Relaxed structures from a DFT study of the aqueous cleavage of the Si-O bond of Si(OH)2F-OSi(OH)3 (a cluster model of SiO2) by HF; 4 further explicit waters

They can include metastable forms and fragments. Learned potentials proposed many of the starting structures.

The reactants' complex (2 F, 14 H, 10 O and 2 Si atoms, singlet), relaxed in B3LYP-D4 in a continuum of water:
28
pbc="F F F"
O -2.622 0.133 0.842
Si -1.278 0.66 1.571
O -0.596 1.811 0.609
O -1.636 1.203 3.066
O -0.182 -0.522 1.822
Si 1.074 -1.385 1.278
O 2.085 -0.453 0.406
O 0.668 -2.71 0.468
F 1.851 -1.905 2.586
F -2.383 -0.458 -1.675
O -0.657 1.185 -1.989
O 1.54 -0.118 -2.295
O -0.883 -2.625 -1.645
O 2.062 2.179 1.024
H -2.59 -0.124 -0.122
H 0.343 2.068 0.794
H -2.326 1.876 3.169
H 2.185 0.504 0.654
H 0.062 -2.668 -0.335
H 1.813 -0.318 -1.369
H 0.218 0.669 -2.148
H -0.594 1.547 -1.057
H -1.44 0.454 -1.927
H 1.365 -0.982 -2.701
H -1.465 -3.399 -1.688
H -1.488 -1.838 -1.658
H 2.356 2.44 1.912
H 2.521 2.775 0.41

The products' complex (2 F, 14 H, 10 O and 2 Si atoms, singlet), relaxed in B3LYP-D4 in a continuum of water:
28
pbc="F F F"
O -2.054 1.413 -0.711
Si -0.56 1.799 -1.236
O 0.477 1.986 0.022
O -0.608 3.252 -1.988
O 0.046 0.701 -2.283
Si 2.768 -0.825 -0.249
O 1.444 -1.652 0.14
O 2.773 0.734 0.116
F 3.094 -1.049 -1.804
F 4.009 -1.482 0.519
O -0.543 -1.865 -1.533
O -0.403 1.635 2.469
O -0.36 -1.085 2.195
O -2.338 -1.076 0.32
H -0.172 -0.25 -2.139
H 0.126 1.92 0.963
H -1.074 3.315 -2.835
H 0.713 -1.813 -0.535
H 1.913 1.251 0.068
H -0.362 0.647 2.498
H -0.695 -2.65 -2.081
H -1.334 -1.753 -0.947
H -2.215 0.517 -0.317
H 0.236 1.939 3.132
H 0.372 -1.329 1.585
H -0.304 -1.7 2.942
H -1.748 -1.146 1.111
H -3.201 -1.433 0.58

An intermediate (2 F, 14 H, 10 O and 2 Si atoms, singlet), relaxed in B3LYP-D4 in a continuum of water:
28
pbc="F F F"
O 0.018 1.715 -1.102
Si 1.323 0.716 -1.062
O 2.696 1.514 -1.474
O 1.157 -0.397 -2.236
O 1.475 0.072 0.412
Si 0.781 -0.609 1.75
O -0.905 -0.762 1.744
O 1.759 -1.12 2.994
F 0.87 -2.191 1.086
F 0.605 0.954 2.525
O -2.404 0.669 -1.689
O -0.05 -2.703 -1.368
O -2.138 -1.496 -0.405
O -0.384 3.07 1.159
H -0.145 2.288 -0.299
H 2.921 2.324 -0.995
H 0.722 -1.255 -2.021
H -1.369 -0.006 2.135
H 1.935 -0.438 3.658
H -0.015 -3.584 -1.774
H -2.492 0.537 -2.646
H -1.522 1.105 -1.556
H -1.431 -2.042 -0.881
H 0.399 -2.763 -0.495
H -1.698 -1.218 0.474
H -2.277 -0.625 -0.962
H -0.011 2.397 1.769
H 0.185 3.849 1.259

An intermediate (2 F, 14 H, 10 O and 2 Si atoms, singlet), relaxed in B3LYP-D4 in a continuum of water:
28
pbc="F F F"
O 0.075 2.214 0.641
Si -0.318 1.616 -0.808
O 0.107 2.668 -1.977
O -1.897 1.325 -1.027
O 0.473 0.141 -1.038
Si 2.273 -0.287 -0.733
O 1.784 -0.936 0.718
O 2.57 1.32 -0.986
F 2.163 -1.27 -2.027
F 3.892 -0.68 -0.491
O -0.932 -1.785 -1.864
O -0.956 1.131 2.84
O -0.668 -1.381 1.832
O -2.686 -1.02 0.056
H -0.096 -0.65 -1.419
H 1.06 2.833 -2.059
H -2.3 0.527 -0.598
H 2.493 -1.337 1.242
H 3.489 1.6 -0.86
H -0.867 0.172 2.619
H -1.229 -1.665 -2.78
H -1.737 -1.68 -1.302
H -0.299 1.816 1.479
H -0.389 1.27 3.614
H 0.212 -1.277 1.392
H -0.606 -2.183 2.372
H -2.043 -1.215 0.785
H -3.566 -1.267 0.379

The reactants' complex (2 F, 14 H, 10 O and 2 Si atoms, singlet), relaxed in B3LYP-D4 in a continuum of water:
28
pbc="F F F"
O -0.259 1.499 0.921
Si 1.324 1.173 1.087
O 1.768 1.592 2.598
O 2.149 1.986 -0.077
O 1.654 -0.392 0.805
Si 1.367 -1.803 0.06
O 1.037 -1.595 -1.508
O 0.256 -2.712 0.797
F 2.73 -2.646 0.213
F -2.526 -0.683 -1.783
O -2.287 -1.927 0.584
O -1.203 1.298 -1.657
O 1.372 0.875 -2.527
O -1.927 0.111 2.378
H -0.924 1.014 1.505
H 2.67 1.411 2.903
H 2.184 2.955 -0.042
H 1.221 -0.725 -1.948
H -0.705 -2.463 0.714
H -1.932 0.184 -1.734
H -2.441 -1.524 -0.303
H -2.973 -2.603 0.698
H -0.35 1.172 -2.138
H -0.931 1.424 -0.714
H 1.828 1.395 -1.83
H 1.829 1.063 -3.361
H -2.167 -0.639 1.78
H -2.762 0.562 2.578
